Computed values

When KLa₂NbO₆ (C2/m, no. 12) is calculated with DFT-r2SCAN, the a-axis length is 12.76 Å, the cell length b is 5.784 Å, the unit cell dimension c is 8.892 Å, the density is 5.329 g cm⁻³, the mean nearest-neighbor separation is 2.131 Å and the ∠(a, c) of the conventional cell is 106.1 deg.
We ran WC on SnAu₂GeP₄ (I4̄2m, no. 121) (remark: doubtful: it includes the strain energy of another functional's geometry) and found that its formation enthalpy is 0.00 eV per atom.
We ran AM05 on Hf₂TiMoN₂ (Amm2, no. 38) and found that its cell volume per atom is 13.5 Å³/atom.
We ran DFT-HSE06 on Hf₃B₂N (P3̄m1, no. 164) (uniaxially strained by +2.4% along [0001]) and found that its calculated VBM–CBM gap is 0.00 eV.
When Zr2Hf2C3N (R-3m) is calculated with DFT-PBEsol, the cell volume per atom is 12.3 Å³/atom.
When GaBiN (R3̄m, no. 166) is calculated with r2SCAN+rVV10, the density of states within about 0.2 eV of the Fermi energy is 0.208 states/eV per atom.
When CrNb₂CN₂ (P3̄m1, no. 164) is calculated with DFT (LDA), the cell volume per atom is 10.0 Å³/atom.
When Nb2W4C3N3 (P3m1) is calculated with DFT-PBEsol, the cell volume per atom is 10.4 Å³/atom.
We ran DFT-r2SCAN on Ba₂LuWO₆ (P4/mmm, no. 123) (uniaxially strained by +2% along [100]) and found that its density of states within about 0.2 eV of the Fermi energy is 0.211 states/eV per atom, its strain energy is 3.386 meV per atom and its uniaxial stress σ (positive in tension) is 4.182 GPa.
We ran PET-OMat-S (machine-learned potential) on Mo4Al (I4/m) (remark: without LO-TO splitting) and found that its ω_max(Γ) is 313 cm-1.
When Mg₂GaSbN₄ (Pm, no. 6) is calculated with PET-MAD-S 1.6 (machine-learned potential), the cell volume per atom is 13.0 Å³/atom.
We ran PET-MAD-S 1.6 (machine-learned potential) on Pb₄GaTaO₈ (Cmmm, no. 65) (pressurized to 6 GPa) and found that its cell volume per atom is 13.8 Å³/atom.
We ran DFT-r2SCAN on NbMoCr₂N₂ (P4mm, no. 99) and found that its formation enthalpy is -0.54 eV per atom.
We ran DFT-HSE06 on Al₂Se₃S₂ (Cm, no. 8) (under uniaxial strain of +2% in the [010] direction, other dimensions fixed) and found that its calculated minimum direct band gap is 3.011 eV, its hole effective mass (harmonic mean over directions) is 1.126 mₑ, its strain energy is 2.749 meV per atom and its uniaxial stress σ (positive in tension) is 1.861 GPa.
When As7PS12 (Pm) is calculated with rev-vdW-DF2, the formation enthalpy is -0.21 eV per atom.
We ran r2SCAN+D3(BJ) on HfTaSe4 (P-3m1) (+1.5% biaxial strain in the (0001) plane) and found that its cell volume per atom is 24.1 Å³/atom.